LDA gives tetragonal AgCuAl2S4 (space group No. 121) a computed Eg of 1.28 eV.
HSE06+D3 gives hexagonal LaFBr2 (space group No. 194) a computed Eg of 5.09 eV.
r²SCAN0 predicts that orthorhombic SiSn (space group No. 51) (at 4 gigapascals) has a computed Eg of 0.99 eV.
LDA predicts that monoclinic CuZnAlSe3 (space group No. 8) has a computed Eg of 0.64 eV.
HSE06 gives orthorhombic TiWO5 (space group No. 38) (remark: doubtful) a computed Eg of 0.76 eV.
HSE06 predicts that Si2GeSn (space group R3m) (at 8 GPa) (remark: doubtful) has a computed Eg of 0.26 eV.
HSE06 gives orthorhombic RbKS (space group No. 62) a computed Eg of 3.24 eV.
HSE06 gives monoclinic YSAt (space group No. 11) (with the lattice vectors of BiSAt) a computed Eg of 3.47 eV.